Within PBE+rVV10L, scheelite-type ZrGeO4 (+2.4% biaxial strain parallel to (110), zero out-of-plane strain) is found to have a calculated minimum vertical band gap of 3.835 eV.